At the r2SCAN level, In4MgS3 (P2/c) shows a density of states within about 0.4 eV of the Fermi level of 0.245 states/eV per atom.
At the SG4 level, MgScAg2 (P4/mmm) shows a volume of 18.7 Å³/atom.
According to PBE, tetragonal Tb2Ni2Sn (P4/mbm) has a volume of 20.1 Å³/atom.
At the PBEsol level, rhombohedral MgSc2ZrO6 (R3) shows a formation energy of -3.41 eV/atom.